HSE06 hybrid DFT gives trigonal Mg₃Zn₃S₄Se₂ (P3m1) (in the unit cell of Cd₃Zn₃S₄Se₂) a computed band gap Eg of 2.63 eV.

PBEsol+D3(BJ) gives Cs5AgCl4 (I4/mmm) a computed band gap Eg of 1.22 eV.

HSE12s gives orthorhombic HgCd₂Te₃ (Pmn2₁) (in the unit cell of PbCd₂Te₃) a computed band gap Eg of 1.57 eV.

GFN1-xTB (tight binding) predicts that orthorhombic molybdenum(VI) sulfide (Imma) (biaxially strained by -1% in the (001) plane) has a computed band gap Eg of 0.00 eV.

r2SCAN meta-GGA predicts that monoclinic CuAg₂C₃N₃S₃ (Cm) has a computed band gap Eg of 2.38 eV.

N12-SX gives CdI2-type hafnium(IV) sulfide a computed band gap Eg of 1.92 eV. Measurements on it find a band gap of 1.96 eV (n-type).

TPSS predicts that Y3MgPt4Sb4 (P-43m) has a computed band gap Eg of 0.00 eV.

HSE06+D3 gives orthorhombic monobromosilane (Cmc2₁) (pressurized to 3 GPa) a computed band gap Eg of 5.62 eV.